Simulation summary

Compound & Symmetry & System & Functional & d_NN(Zn–Se) at q = +1 [Å] & Zn displacement from the ideal lattice site, charge state +1 [Å] & d_NN(Zn–Se) at q = -1 [Å] & Zn displacement from the ideal lattice site, charge state -1 [Å] \\
\hline
orthorhombic Sb2Se3 & Pnma & Zn on Sb's site, on the 4c site with 6 Se neighbours at a mean 2.95 Å & DD-RSH-CAM & 2.43 & 0.75 & 2.50 & 0.82 \\